DFT results

| Compound | Space group | Case | Theory | Remark | Result |
|---|---|---|---|---|---|
| Y<sub>4</sub>GeSi<sub>3</sub>(0 0 1) surface | #25 | top layer Y, then Si and Ge | r2SCAN meta-GGA | - | work function 2.3 eV |
| GaAl<sub>3</sub>N<sub>4</sub> | #8 | Al self-interstitial, growth conditions most conducive to defect formation | r2SCAN with HSE06 band edges | further charges may be stable | defect formation energy at the valence band maximum (q = -3) 26.32 eV |
| Cu<sub>2</sub>InGaO<sub>4</sub>(10-11) surface | #164 | top layer a half layer of In, then O | r2SCAN meta-GGA | - | perpendicular relaxation of the outermost indium atoms away from the slab's central plane 0.17 angstrom |
| Ga<sub>7</sub>AlP<sub>8</sub>(1 1 0) surface | #216 | top layer Ga<sub>3</sub>AlP<sub>4</sub>, then Ga<sub>4</sub>P<sub>4</sub>, from the bulk band edges | r2SCAN meta-GGA | - | CBM depth below vacuum 3.7 eV |